Calculated properties

We ran rev-vdW-DF2 on the surface dissociation step SiCl$_4$* + * → SiCl$_3$* + Cl* on Si/Ti-terminated Ti$_5$Si$_3$(0001) (remark: not checked against measurements; the program warned about an electronic state) and found that its reaction energy (each species adsorbed separately) is -2.46 eV.
We ran r²SCAN on HSE06 geometries on the N–vacancy complex ($\mathrm{N_{O}}$–$\mathrm{Va_{Al}}$) in theta-Al$_2$O$_3$ (charge -3, spin 1/2, on the Al site with 4 O at a mean 1.77 Å and the O site with 3 Al at a mean 1.83 Å, about Cs symmetry, nucleus: O with 4 Al at 1.78 to 2.06 Å, 2.56 Å from the atom with the most spin) and found that its quadrupole coupling eQVzz/h of ¹⁷O is -0.94 MHz and its net spin on the atom (in its Voronoi cell) is 0.020 electrons.
We ran RPBE on r²SCAN geometries on Zr migration by the vacancy mechanism in Ni3Si (Pm-3m) (on Ni's site, paired with a vacancy of Ni) (remark: the same calculation in r2SCAN missed its lab check) and found that its activation energy of diffusion at a fixed vacancy concentration is 0.49 eV.
When Hg incorporated on the Ti sublattice in antiferrodistortive TiSrO$_3$ (net spin 0 μB at charge +2 and 1 μB at charge +1) is calculated with HISS (remark: one charge is never the lowest (negative U); depends on the cell's size; may include a distortion of the host itself; such barriers missed their lab check, and real ones can be far lower), the classical capture barrier from the configuration-coordinate curves (electron capture at charge +2) is 0.22 eV, the Marcus capture barrier (electron capture at charge +2) is 0.28 eV, the classical capture barrier from the configuration-coordinate curves (hole capture at charge +1) is 0.01 eV and the Marcus capture barrier (hole capture at charge +1) is 0.00 eV.
When O interstitial near the amorphous HfO$_2$/amorphous InGaZnO$_4$ interface (0.0 Å into the amorphous HfO2 from interface 1, bonded to 2 O at charge +2, bonded to 1 Ga + 1 Hf + 1 Zn at charge -2) is calculated with HISS (remark: one site in one model; one charge is only metastable; the glass itself may hold the carrier; includes a wider rearrangement of the stack; the defect moves or rebonds away from this site; not converged with the cell's size; its depth differs with its charge; the same calculation in HSE06 missed its lab check), the transition level above valence band of amorphous InGaZnO4 (-1/-2) is 0.15 eV.
We ran r²SCAN+rVV10//rev-vdW-DF2 on SiC(CH$_3$)(NCH$_3$)$_2$* → Me-amd* + Si* on the Co(0001) surface (Me-amd: N,N'-dimethylacetamidinate) (remark: the same calculation in rev-vdW-DF2 missed its lab check; no saddle was found on the path) and found that its energy of the proposed path's top above the adsorbed reactant is 0.00 eV.
We ran PBEsol on HSE06 geometries on the Pt–Sn complex ($\mathrm{Pt_{Si}}$–$\mathrm{Sn_{Si}}$) in Si (charge +1, spin 1/2, about Cs symmetry, nucleus: Si with 4 Si at 2.35 to 2.36 Å, 3.77 Å from the atom with the most spin) and found that its net spin on the atom (in its Voronoi cell) is 0.018 electrons.
When an O atom (bonded to 3 Al of the surface) of reacted H2O2 (split into H2O (on Al) and O (on Al)) on bare Al(111) (coverage 0.91 per nm²) is calculated with r²SCAN ΔSCF on r²SCAN+rVV10 geometries (remark: its lab check passed, but had no case like this; other products may be lower), the core-level O 1s binding energy (from the Fermi level, calibrated to one measured line) is 531.04 eV.
When an N dangling bond bonded to three Ga, close to the interface of SiO$_2$ on polar Al$_{0.25}$Ga$_{0.75}$N faces (1.0 Å into the Al0.25Ga0.75N from interface 2, the N face, (000-1), of Al0.25Ga0.75N against SiO2, total charge 0, reaction: N-H + H′2 → N-H′ + HH′) is calculated with r2SCAN (remark: one path at one site in one model; only H's modes are counted; not checked against measurements), the zero-point correction to the forward barrier (with hydrogen) is 0.053 eV, the zero-point correction to the forward barrier (with deuterium) is 0.037 eV, the zero-point correction to the reverse barrier (with hydrogen) is 0.053 eV, the zero-point correction to the reverse barrier (with deuterium) is 0.037 eV, the zero-point correction to the reaction energy (with hydrogen) is 0.000 eV and the zero-point correction to the reaction energy (with deuterium) is 0.000 eV.
When the etch step (*O)3SiF + HF(g) → (*O)2SiF2 + *OH (HF breaking the Si-O back bond; biaxially strained by -2%) on α-cristobalite SiO2(101) with 4.9 single silanols per nm² (1.57 nm² cell) is calculated with HSE06-D3(BJ)//r²SCAN+rVV10 with a CCSD(T) cluster correction (remark: r2SCAN+rVV10 missed its lab check on barriers; a lower path may exist), the activation barrier (from the adsorbed state) is 1.85 eV, the transition-state energy (relative to the separated reactants) is 1.23 eV and the reverse barrier is 0.96 eV.
When a freestanding 5 nm (111) film of Au (Fm$\bar{3}$m) (21 atomic layers, 300 K, current along [1-21]) is calculated with r2SCAN (remark: not checked against measurements), the ballistic conductance per width is 53.4 G₀/nm, the ballistic conductance per cross-sectional area is 0.827 ×10¹⁵ S/m², the ratio to the bulk's ballistic conductance per area is 0.956 and the ratio to the bulk's conductivity (at the same constant relaxation time) is 0.946.
When the C–Si complex ($\mathrm{C_{N}}$–$\mathrm{Si_{N}}$) in β-Si$_3$N$_4$ (charge -1, spin 1/2, on the N site with 3 Si at a mean 1.73 Å and the N site with 3 Si at a mean 1.73 Å, about C1 symmetry, nucleus: Si with 4 N at 1.69 to 1.74 Å, 3.05 Å from the atom with the most spin) is calculated with DD-PBE0 on HSE06 geometries (remark: this charge is never the stable one), the net spin on the atom (in its Voronoi cell) is 0.011 electrons.
When a Zn atom (bonded to 4 O at 1.89 to 2.02 Å) in amorphous In-Ga-Zn oxide (In:Ga:Zn = 2:1:3) (defect-free, quenched sample 7) is calculated with HSE06 on r²SCAN geometries (remark: such values missed their lab check; a learned potential made the glass), the quadrupole coupling C_Q of ⁶⁷Zn is 14.0 MHz.
We ran ωB97M-V//r²SCAN+rVV10 on Ta(NMe2)5 adsorbed on aminated monoclinic HfO2(001), with 3.8 bridging NH2 and 3.8 bridging OH per nm² (coverage 0.95 per nm², intact) (remark: not checked against measurements; the surface is metastable, as it has a lower form) and found that its adsorption energy (negative if bound) is -1.28 eV.
We ran r²SCAN+rVV10 on one N2 molecule on free-standing monolayer 1H-MoS2 with a vacancy of one Mo and three of its S neighbours (cut from the upper face) (remark: r2SCAN+rVV10 missed its lab check on the few such cases measured; the defect has reconstructed, with an atom moved to another site; one such state, which may not be the lowest) and found that its energy relative to the free gas (chemisorbed) is 0.002 eV.
We ran HSE06 on the C–C complex ($\mathrm{C_{N}}$–$\mathrm{C_{N}}$) in h-BN (P6$_3$/mmc) (at the measured lattice, charge -1, spin 1/2, about C2v symmetry, nucleus: B with 2 N at 1.45 to 1.46 Å and 1 C at 1.48 Å, 1.48 Å from the atom with the most spin, mean of 2 alike) and found that its quadrupole coupling eQVzz/h of ¹¹B is 4.05 MHz, its field-gradient asymmetry η is 0.46, its net spin on the atom (in its Voronoi cell) is 0.040 electrons, its net s spin on the atom (in its PAW sphere) is -0.001 electrons and its net p spin on the atom (in its PAW sphere) is 0.013 electrons.